First-principles data

## Sr2CaAsPO8 (space group R3m)
r2SCAN results
formation energy: -2.85 eV atom⁻¹

## AuRhSe$_{2}$ (space group P6$_{3}$/mmc)
SevenNet-0 (machine-learned potential) results
formation energy: -0.28 eV atom⁻¹

## AlCrRh$_{4}$Ga$_{2}$ (space group P4/mmm)
MS-PBEl results
remark: doubtful: it includes the strain energy of another functional's geometry
formation energy: -0.73 eV atom⁻¹

## Rh3Pt2 (space group R-3m)
r2SCAN results
formation energy: -0.01 eV atom⁻¹